Simulation summary

ZnMn2Te4 (space group Fd-3m, cubic) by r2SCAN+rVV10 → slope of ln(magnetic moment) vs. ln(volume) 0.53, bulk modulus 53.6 GPa
ordered Sr0.5Ca0.5ZnSi (space group P-3m1, trigonal) by r2SCAN meta-GGA → imaginary part of the interband dielectric function at 3 eV 8.9, imaginary part of the interband dielectric function at 5 eV 7.6
TlCe2CuS4 (space group Cmcm, orthorhombic) by r2SCAN meta-GGA → hull distance 1 meV/atom, cohesive energy 4.89 eV atom⁻¹, volumetric mass density 5.54 g/cm^3, spin-orbit-corrected formation energy per atom -1.649 eV atom⁻¹
ScRh4ZnIn2 (space group P4/mmm) by r2SCAN meta-GGA → real permittivity ε′ at 633 nm 3.3, imaginary part of the dielectric function at 633 nm 23
Rb2Pa(PO4)2 (space group P-3, trigonal) by HSE06 hybrid DFT → max abs(m) in Pa atomic spheres 0.81 μ_B
Sr2CoSbO6 (space group P2_1/c, monoclinic) by r2SCAN+U → spacing between the uppermost valence band and the next one of like spin 0.04 eV
Pd4PtCu3 (space group Immm, orthorhombic) by r2SCAN meta-GGA → E_f -0.06 eV atom⁻¹
CsBaVO4 (space group Pnma, orthorhombic) by r2SCAN meta-GGA → E_f -2.86 eV atom⁻¹
KGdTe2 (space group R-3m, rhombohedral) by r2SCAN+rVV10 → effective mass of conduction electrons within the a–b plane 0.55 m₀, c-axis electron effective mass 0.86 m₀
CaLa2BiO6 (space group R3) by r2SCAN meta-GGA → main component V_zz of the EFG tensor at Ca 1.37 ×10²¹ V/m², η of the EFG at Ca 0.00, abs(C_Q) for Ca 1.35 MHz, highest ν_NQR(Ca) 0.290 MHz, main component V_zz of the EFG tensor at Bi -3.15 ×10²¹ V/m², η of the EFG at Bi 0.00
V2O5 (space group C2/m, monoclinic) by r2SCAN+rVV10 → distance between the nearest vanadium and oxygen atoms 1.58 Å
SrRh4B (space group P6/mmm, hexagonal) by r2SCAN meta-GGA → mean imaginary part of the interband dielectric function from 800 to 2500 nm 46